Simulation summary

crystal  symmetry  case  theory  remark  result
W(110)/a-SiO$_{2}$/W(110) stack with 1.8 extra O atoms per nm²  -  O atom (bonded to 2 Si at 1.60 to 1.61 Å with an angle of 146°; 5.0 Å into the amorphous SiO2 from the electrode's outer plane) in a stack  LAK ΔSCF on r2SCAN geometries  atoms' shifts narrowly missed their lab check; one small model of the interface; the stack has a lower, rebuilt form; the shift's zero is unsure by a few tenths of an eV  core-level O 1s binding-energy shift (relative to the mean line 3 to 5.5 Å from the metal in the amorphous SiO2) 0.29 eV
a-InGaZnO$_{4}$  -  O atom (of a hydroxyl; neighbours Ga at 1.89 Å (which has 4 O), Zn at 2.01 Å (5 O); H at 0.971 Å; 0.97 Å from the defect) at interstitial H (charge +1; as a hydroxyl; nearest metals Zn at 2.2 Å, Ga at 2.4 Å, In at 2.7 Å, Ga at 2.8 Å and In at 2.9 Å)  LAK ΔSCF on r2SCAN geometries  a learned potential made the glass; without the cell's charged background, about 0.2 eV higher per unit of positive charge  core-level O 1s binding-energy shift (relative to its element's mean in the defect-free film) 1.63 eV
bare Ir(111)  -  O atom (bonded to C; O-C 1.14 Å; one of 3 alike) of intact adsorbed Mo(CO)6, coverage 0.98 per nm²  RPBE ΔSCF on r2SCAN+rVV10 geometries  not checked against measurements; at best metastable, as a reacted form is lower; a charge-transfer final state, so the main line may lie higher  core-level O 1s binding-energy shift (relative to O bonded to C in gaseous hexacarbonylmolybdenum, after adding the adsorbate-free surface's work function) -2.07 eV
quartz (silicon dioxide)  No. 154  hafnium incorporated on the silicon sublattice paired with phosphorus incorporated on the silicon sublattice (Hf$_{\mathrm{Si}}$–P$_{\mathrm{Si}}$), charge +1, atom: O with 1 P at 1.51 Å and 1 Hf at 2.00 Å, 1.5 Å from the defect  HSE06 ΔSCF on r2SCAN geometries  such values missed their lab check  core-level O 1s binding-energy shift (relative to the perfect crystal) 1.70 eV
non-crystalline In–Ga–Zn oxide with [In]:[Ga]:[Zn] = 5:1:3  -  O atom (neighbours Zn at 1.99 Å (which has 4 O), In at 2.18 Å (6 O), In at 2.20 Å (5 O), In at 2.20 Å (5 O); 2.79 Å from the defect) at an O vacancy holding one H (charge +1; as H on metal; the missing O was bonded to 3 In and 1 Zn; nearest metals Zn at 1.8 Å, In at 2.2 Å, In at 2.3 Å, In at 2.5 Å and In at 3.6 Å)  LAK ΔSCF on r2SCAN geometries  not checked against measurements; a learned potential made the glass; without the cell's charged background, about 0.2 eV higher per unit of positive charge  core-level O 1s binding-energy shift (relative to its element's mean in the defect-free film) -0.10 eV
non-crystalline In–Ga–Zn oxide with [In]:[Ga]:[Zn] = 1:3:2  -  O atom (of a hydroxyl; neighbours Ga at 1.90 Å (which has 4 O), Ga at 1.96 Å (4 O); H at 0.995 Å; 0.99 Å from the defect) at an O vacancy holding two H (charge +2; as one H on metal and a hydroxyl; the missing O was bonded to 2 In and 1 Ga; nearest metals Ga at 1.9 Å, In at 2.1 Å, In at 2.2 Å, Ga at 3.2 Å and Ga at 3.2 Å)  HSE06 ΔSCF on r2SCAN geometries  a learned potential made the glass; without the cell's charged background, about 0.2 eV higher per unit of positive charge  core-level O 1s binding-energy shift (relative to its element's mean in the defect-free film) 1.48 eV
Ge(001) with an overlayer of HfO$_{2}$  -  O atom (bonded to 1 Ge at 1.73 Å and 2 Hf at 2.11 to 2.37 Å; 1.1 Å into the amorphous HfO2 from the interface) in a stack  PBEsol ΔSCF on HSE06 geometries  atoms' shifts narrowly missed their lab check; one small model of the interface  core-level O 1s binding-energy shift (relative to the mean line inside the amorphous HfO2) 0.07 eV; initial-state part of the O 1s shift (relative to the mean line inside the amorphous HfO2) 0.34 eV; final-state (screening) part of the O 1s shift (relative to the mean line inside the amorphous HfO2) -0.27 eV
clean TiN(100)  -  O atom (bonded to Ru, and to Ti of the surface; one of 4 alike) of intact adsorbed RuO4, adsorbed at a surface density of 0.86 × 10¹⁴ per cm²  RPBE ΔSCF on r2SCAN+rVV10 geometries  not checked against measurements; partly dissociated, with a bond stretched by over 18%  core-level O 1s binding-energy shift (relative to O bonded to Ru in gaseous RuO4, after adding the adsorbate-free surface's work function) -7.15 eV
a-GaZnO (Ga:Zn = 1:5)  -  O atom (neighbours Ga at 1.85 Å (which has 4 O), Zn at 1.88 Å (4 O), Zn at 1.91 Å (4 O)), melt-quench model no. 2, without defects  LAK ΔSCF on r2SCAN geometries  not checked against measurements; a learned potential made the glass  core-level O 1s binding-energy shift (relative to its element's mean in the defect-free film) -0.03 eV
amorphous Ga-Zn oxide (Ga:Zn = 1:2)  -  O atom (neighbours Ga at 1.86 Å (which has 4 O), Ga at 1.91 Å (4 O), Zn at 2.05 Å (4 O), Zn at 2.05 Å (4 O); 3.43 Å from the defect) at an O vacancy (charge +2; the missing O was bonded to 1 Ga and 2 Zn; nearest metals Zn at 2.5 Å, Zn at 2.5 Å, Ga at 2.9 Å, Ga at 3.1 Å and Ga at 3.4 Å)  r2SCAN ΔSCF  not checked against measurements; a learned potential made the glass; includes a lasting rearrangement of the glass; without the cell's charged background, about 0.2 eV higher per unit of positive charge  core-level O 1s binding-energy shift (relative to its element's mean in the defect-free film) 0.70 eV
non-crystalline In–Ga–Zn oxide with [In]:[Ga]:[Zn] = 2:1:2  -  O atom (neighbours Zn at 1.97 Å (which has 4 O), Zn at 2.03 Å (4 O), In at 2.20 Å (5 O), In at 2.23 Å (6 O); 2.71 Å from the defect) at interstitial H (charge -1; as H on metal; nearest metals In at 1.9 Å, In at 2.0 Å, Zn at 3.1 Å, Zn at 3.3 Å and Zn at 3.5 Å)  LAK ΔSCF on r2SCAN geometries  not checked against measurements; a learned potential made the glass; usually not the lowest form at this charge; includes a lasting rearrangement of the glass; without the cell's charged background, about 0.2 eV higher per unit of positive charge  core-level O 1s binding-energy shift (relative to its element's mean in the defect-free film) -0.37 eV
c-indium(III) oxide  -  native oxygen interstitial (O$_{\mathrm{i}}$), charge +2, atom: O with 2 O at 1.44 to 1.46 Å and 1 In at 2.40 Å, part of the defect  HSE06 ΔSCF on r2SCAN geometries  such values missed their lab check  core-level O 1s binding-energy shift (relative to the perfect crystal) 6.18 eV
SiO2 on Si0.5Ge0.5(001) strained to Si  -  O atom (bonded to 2 Si at 1.61 to 1.63 Å with an angle of 167°; 1.6 Å from the defect's centre; 0.4 Å into the amorphous SiO2 from the interface) at a Si dangling bond (backed by one Ge, one O and one Si) (charge 0; spin moment 1 μB; 0.7 Å into the Si0.5Ge0.5 from the interface) in a stack  HSE06 ΔSCF  atoms' shifts narrowly missed their lab check; one small model of the interface; the alloy is an ordered stand-in; the mean of any spin-split line  core-level O 1s binding-energy shift (relative to the mean line inside the amorphous SiO2 without the defect) -1.09 eV
amorphous HfO2 on amorphous SiO2  -  O atom (bonded to 3 Hf at 2.04 to 2.16 Å; 1.8 Å from the defect's centre; 3.4 Å into the amorphous HfO2 from the interface) at an O vacancy (charge +2; 2.7 Å into the amorphous HfO2 from the interface) in a stack  PBEsol ΔSCF on HSE06 geometries  atoms' shifts narrowly missed their lab check; one small model of the interface; includes a wider rearrangement of the stack  core-level O 1s binding-energy shift (relative to the mean line inside the amorphous HfO2 without the defect) 0.77 eV; initial-state part of the O 1s shift (relative to the mean line inside the amorphous HfO2 without the defect) 0.83 eV; final-state (screening) part of the O 1s shift (relative to the mean line inside the amorphous HfO2 without the defect) -0.06 eV
cubic yttria  -  nitrogen incorporated on the oxygen sublattice (N$_{\mathrm{O}}$), charge -1, atom: O with 4 Y at 2.22 to 2.36 Å, 3.0 Å from the defect  PBEsol ΔSCF on r2SCAN geometries  such values missed their lab check  core-level O 1s binding-energy shift (relative to the perfect crystal) -0.37 eV
amorphous Al2O3 on amorphous InGa3Zn2O8  -  O atom (bonded to 1 H at 0.96 Å, 1 Ga at 1.85 Å and 1 Zn at 2.16 Å; bonded to the added H; 0.8 Å into the amorphous InGa3Zn2O8 from the interface) at interstitial H (charge +1; 0.7 Å into the amorphous InGa3Zn2O8 from the interface) in a stack  PBEsol ΔSCF on HSE06 geometries  atoms' shifts narrowly missed their lab check; one small model of the interface; includes a wider rearrangement of the stack  core-level O 1s binding-energy shift (relative to the mean line inside the amorphous InGa3Zn2O8 without the defect) 1.20 eV; initial-state part of the O 1s shift (relative to the mean line inside the amorphous InGa3Zn2O8 without the defect) 0.33 eV; final-state (screening) part of the O 1s shift (relative to the mean line inside the amorphous InGa3Zn2O8 without the defect) 0.87 eV
HfO$_{2}$ on InGa$_{3}$Zn$_{2}$O$_{8}$ (both amorphous)  -  O atom (bonded to 1 Zn at 1.99 Å and 2 Hf at 1.99 to 2.14 Å; at the interface) in a stack  r2SCAN ΔSCF on HSE06 geometries  atoms' shifts narrowly missed their lab check; one small model of the interface  core-level O 1s binding-energy shift (relative to the mean line inside the amorphous InGa3Zn2O8) -0.82 eV
non-crystalline In–Ga–Zn oxide with [In]:[Ga]:[Zn] = 4:2:3  -  O atom (neighbours Ga at 1.89 Å (which has 5 O), Zn at 2.08 Å (5 O), In at 2.10 Å (6 O), In at 2.26 Å (6 O)), melt-quench model no. 4, without defects  HSE06 ΔSCF on r2SCAN geometries  not checked against measurements; a learned potential made the glass  core-level O 1s binding-energy shift (relative to its element's mean in the defect-free film) -0.44 eV
orthorhombic Hf$_{0.5}$Zr$_{0.5}$O$_{2}$ thin film between (111)-oriented TiN electrodes, with 5.6 additional oxygen atoms per square nanometer  -  O atom (bonded to 1 Hf at 2.03 Å and 3 Ti at 2.12 to 2.15 Å; 3.1 Å from the defect's centre; 1.2 Å outside the electrode's outer plane that the polarization points towards) at Al on Hf's site (3.1 Å into the orthorhombic Hf0.5Zr0.5O2 from the electrode's outer plane that the polarization points towards) in a stack  LAK ΔSCF on r2SCAN geometries  atoms' shifts narrowly missed their lab check; one small model of the interface; the oxide has a head-to-head domain wall; the shift's zero is unsure by a few tenths of an eV  core-level O 1s binding-energy shift (relative to the mean line 3 to 5.5 Å from the metal in the orthorhombic Hf0.5Zr0.5O2 without the defect) -0.30 eV
amorphous Ga-Zn oxide (Ga:Zn = 5:1)  -  O atom (neighbours Ga at 1.79 Å (which has 4 O), Ga at 1.88 Å (4 O), Ga at 1.91 Å (5 O)), defect-free, quenched sample 2  HSE06 ΔSCF on r2SCAN geometries  not checked against measurements; a learned potential made the glass  core-level O 1s binding-energy shift (relative to its element's mean in the defect-free film) 0.86 eV
amorphous HfO2 on amorphous In3GaZn2O8  -  O atom (bonded to 3 Hf at 2.14 to 2.24 Å and 1 In at 2.29 Å; 0.5 Å into the amorphous HfO2 from the interface) in a stack  HSE06 ΔSCF  atoms' shifts narrowly missed their lab check; one small model of the interface; includes this model's interface dipole  core-level O 1s binding-energy shift (relative to the mean line inside the amorphous In3GaZn2O8) 0.41 eV
a-InZnO (In:Zn = 5:1)  -  O atom (of a hydroxyl; neighbours In at 2.26 Å (which has 6 O), In at 2.32 Å (5 O), In at 2.41 Å (6 O); H at 0.990 Å; 0.99 Å from the defect) at interstitial H (charge +1; as a hydroxyl; nearest metals In at 2.6 Å, In at 2.7 Å, In at 2.9 Å, In at 3.0 Å and In at 3.2 Å)  LAK ΔSCF on r2SCAN geometries  a learned potential made the glass; without the cell's charged background, about 0.2 eV higher per unit of positive charge  core-level O 1s binding-energy shift (relative to its element's mean in the defect-free film) 1.73 eV
amorphous In-Ga-Zn oxide (In:Ga:Zn = 3:1:1)  -  O atom (neighbours Zn at 1.95 Å (which has 4 O), In at 2.08 Å (4 O), In at 2.20 Å (6 O), Zn at 2.22 Å (5 O); 2.69 Å from the defect) at an O vacancy holding one H (charge +1; as H on metal; the missing O was bonded to 1 In and 3 Zn; nearest metals In at 2.0 Å, Zn at 2.1 Å, Zn at 2.2 Å, Zn at 2.7 Å and Zn at 3.2 Å)  HSE06 ΔSCF on r2SCAN geometries  not checked against measurements; a learned potential made the glass; without the cell's charged background, about 0.2 eV higher per unit of positive charge  core-level O 1s binding-energy shift (relative to its element's mean in the defect-free film) 0.09 eV
m-hafnia  -  native oxygen interstitial (O$_{\mathrm{i}}$), charge 0, on the O site with 3 Hf at 2.04 to 2.14 Å, atom: O with 1 O at 1.49 Å and 3 Hf at 2.15 to 2.28 Å, bonded to the defect's own O  HSE06 ΔSCF on r2SCAN geometries  such values missed their lab check  core-level O 1s binding-energy shift (relative to the same site in the perfect crystal) 2.77 eV; core-level O 1s binding-energy shift (relative to the mean over O's sites in the perfect crystal) 2.51 eV
non-crystalline In–Ga–Zn oxide with [In]:[Ga]:[Zn] = 1:3:6  -  O atom (neighbours Zn at 1.90 Å (which has 3 O), Ga at 1.93 Å (4 O), Zn at 1.95 Å (4 O), Zn at 2.21 Å (4 O); 2.63 Å from the defect) at an O vacancy holding one H (charge +1; as H on metal; the missing O was bonded to 1 Ga and 3 Zn; nearest metals Ga at 1.7 Å, Zn at 2.1 Å, Zn at 2.4 Å, Zn at 2.8 Å and Zn at 3.3 Å)  r2SCAN ΔSCF  not checked against measurements; a learned potential made the glass; without the cell's charged background, about 0.2 eV higher per unit of positive charge  core-level O 1s binding-energy shift (relative to its element's mean in the defect-free film) 0.28 eV
amorphous Al2O3 between TaN(001) electrodes with 4.8 more O per nm²  -  O atom (bonded to 1 Al at 1.75 Å and 1 Ta at 1.86 Å with an angle of 132°; 3.4 Å from the defect's centre; 2.0 Å into the amorphous Al2O3 from the electrode's outer plane) at an O vacancy (2.0 Å into the amorphous Al2O3 from the electrode's outer plane) in a stack  LAK ΔSCF on r2SCAN geometries  atoms' shifts narrowly missed their lab check; one small model of the interface; the stack has a lower, rebuilt form; a lower structure may be missing  core-level O 1s binding-energy shift (relative to the same atom without the defect) 0.48 eV
hydroxylated hexagonal La2O3(0001), with 10.0 OH per nm²  -  O atom (in CH3O3S; bonded to S, and to 2 La of the surface; accepting an H bond from O) of the adsorbed product of the step OH* + MeSO3H → O3SMe* + H2O, coverage 0.83 per nm²  HSE06 ΔSCF on r2SCAN+rVV10 geometries  not checked against measurements; one of several forms of this termination; the surface is metastable, as it has a lower form; the product may have lower forms; a little less sure, as it converged slowly  core-level O 1s binding-energy shift (relative to O bonded to S in gaseous MeSO3H) -2.27 eV
wurtzite gallium(III) nitride  No. 186  fluorine incorporated on the nitrogen sublattice paired with oxygen incorporated on the nitrogen sublattice (F$_{\mathrm{N}}$–O$_{\mathrm{N}}$), charge +1, atom: O with 4 Ga at 1.95 to 2.11 Å, part of the defect  PBEsol ΔSCF on r2SCAN geometries  such values missed their lab check  core-level O 1s binding-energy shift (relative to O on N's site at charge +1) -0.47 eV
amorphous In-Zn oxide (In:Zn = 1:1)  -  O atom (neighbours Zn at 2.00 Å (which has 4 O), Zn at 2.02 Å (4 O), Zn at 2.09 Å (4 O), In at 2.20 Å (6 O); 3.44 Å from the defect) at an O vacancy (charge 0; the missing O was bonded to 1 In and 3 Zn; nearest metals In at 1.7 Å, Zn at 1.7 Å, Zn at 1.7 Å, Zn at 2.6 Å and Zn at 3.3 Å)  HSE06 ΔSCF on r2SCAN geometries  not checked against measurements; a learned potential made the glass  core-level O 1s binding-energy shift (relative to its element's mean in the defect-free film) 0.14 eV
monoclinic ZrO2  P21/c  As on Zr's site, charge -1, atom: O with 1 As at 1.86 Å and 2 Zr at 2.13 to 2.14 Å, 1.9 Å from the defect  PBEsol ΔSCF on r2SCAN geometries  such values missed their lab check  core-level O 1s binding-energy shift (relative to the same site in the perfect crystal) 0.41 eV; core-level O 1s binding-energy shift (relative to the mean over O's sites in the perfect crystal) 0.18 eV
Si(001) with an overlayer of SiO$_{2}$  -  O atom (bonded to 2 Si at 1.63 Å with an angle of 163°; 3.3 Å from the defect's centre; 2.2 Å into the amorphous SiO2 from the interface) at a Si dangling bond (backed by three Si) with added F (charge 0; at the interface) in a stack  r2SCAN ΔSCF on HSE06 geometries  atoms' shifts narrowly missed their lab check; one small model of the interface  core-level O 1s binding-energy shift (relative to the mean line inside the amorphous SiO2 without the defect) -0.14 eV
amorphous In-Ga-Zn oxide (In:Ga:Zn = 1:1:2)  -  O atom (neighbours Ga at 1.88 Å (which has 4 O), In at 2.06 Å (5 O), In at 2.19 Å (6 O)), defect-free, quenched sample 2  r2SCAN ΔSCF  not checked against measurements; a learned potential made the glass  core-level O 1s binding-energy shift (relative to its element's mean in the defect-free film) 0.14 eV